{"compound": "α-cristobalite SiO₂(101) surface with 4.9 single silanol groups per nm²", "system": "band of the Si-O stretch of OH bonded to Si (mixed with the bend of OH bonded to Si; motion of the slab's own bonds; 2 modes per cell) at the reacting site before the step Mo(CO)6 → Mo(CO)5* + CO, cell area 1.6 nm²", "method": "r2SCAN+rVV10", "mean length of the bonds involved in the stretch [Å]": 1.630, "k∥ (Cartesian, interatomic, along the bond) [eV/Å²]": 26.2, "relative weight of the specified vibration in the band [%]": 57}
{"compound": "otherwise H-terminated Si(001)-2×1", "system": "band of the Ge-N stretch of NH2 bonded to Ge (mixed with the wag of NH2 bonded to Ge; the lower in wavenumber of 2 such; one mode per cell) at the reacting site after the step NH3(g) → NH2* + H* (at the two atoms of one dimer (bare Ge and bare Ge)), cell area 2.4 nm²", "method": "rev-vdW-DF2", "remark": "the product may have lower forms", "mean length of the bonds involved in the stretch [Å]": 1.875}